{"compound": "Ta", "space_group": "Im-3m", "system": "Nb substituting for Ta, 1 in 32", "method": "DFT-PBEsol", "density of states within about 0.4 eV of the Fermi level [states/eV per atom]": 1.256}
{"compound": "InGaAl2P2N2", "space_group": "Pm", "method": "MACE-MPA-0 (machine-learned potential)", "formation energy [eV/atom]": -0.46}
{"compound": "SnGeSeTe", "space_group": "R3m", "method": "DFT-PBEsol", "lattice constant a [Å]": 4.175, "lattice constant c [Å]": 20.84}
{"compound": "CaSiTe3", "space_group": "R3m", "method": "rev-vdW-DF2", "lattice constant a [Å]": 3.975, "lattice constant c [Å]": 31.98, "density [g/cm³]": 5.134, "mean distance to the nearest neighbour [Å]": 2.910, "mean spacing of the layers [Å]": 10.66}
{"compound": "LaYRh6B2", "space_group": "P4/mmm", "method": "LDA (VWN)", "remark": "doubtful", "density of states within about 0.4 eV of the Fermi level [states/eV per atom]": 0.566}
{"compound": "B2 SiRu", "system": "(1 1 0) surface, 8.2 Å film", "method": "DFT-PBE", "density of states within about 0.2 eV of the Fermi level [states/eV per atom]": 0.431}
{"compound": "ZrSiO4", "space_group": "Imm2", "system": "point defect Sb_Zr, under -1.5% of biaxial strain in the (110) plane (on the ordered crystal's own axes), 12.5% Sb", "method": "DFT-PBEsol", "lattice constant a [Å]": 5.742, "lattice constant b [Å]": 5.897, "lattice constant c [Å]": 8.120, "mean distance from the doped site to its 4 nearest neighbours [Å]": 1.978, "change in volume per atom [%]": -0.823}
{"compound": "Zr2Rh", "space_group": "I4/mcm", "system": "(101) surface, 8.4 Å film", "method": "WC", "density of states within about 0.2 eV of the Fermi level [states/eV per atom]": 1.264}